DFT results

Y3BiTe2 in C2/m | HISS | volume per atom 29.7 Å^3/atom
Pt5SSe5Te4 in P3m1 | r2SCAN+D3(BJ) | electronic density of states near the Fermi level (within about 0.4 eV) 0.300 states/eV per atom
W4Ni3 in Cm | WC | electronic density of states near the Fermi level (within about 0.2 eV) 0.908 states/eV per atom
trivanadium tetrasulfide in P6_3/m, C dopant on a S site (C_S) (4-fold site), substituted fraction x = 1/16 | OFR2 (remark: doubtful: it includes the strain energy of another functional's geometry) | substitution energy E_sub 3.10 eV
La2Au3Al4Ge in P-4m2 | r2SCAN+D3(BJ)+SOC | electronic density of states near the Fermi level (within about 0.4 eV) 0.382 states/eV per atom
ordered Mg0.5Cd0.5S(11-20) surface in R3m, 10.2 Å thick film | HISS | calculated minimum vertical band gap 3.641 eV
Zr4AuAs in P4/mcc, Sc substituting for Zr, 1 in 16 | r²SCAN | substitution energy E_sub 0.03 eV
FrTl2In in P21/m, neutral In vacancy, 32-atom cell, from the pure elements | GGA-PBEsol | formation energy E_f 0.49 eV
InAl5N3P3 in P3m1 | r²SCAN | unit cell dimension a 3.541 Å | length of lattice vector c 17.26 Å
TiSnPtSe6 in P312, 2D sheet, N = 2 layers | vdW-DF3-opt2 | calculated band gap 0.31 eV
InGa3TeSe2S in Pm | PET-OMAD-S+D3(BJ) (machine-learned potential) | B0 34 GPa
ZrSnS4 in Pmc2_1 | HSE06+D3 | calculated band gap 1.13 eV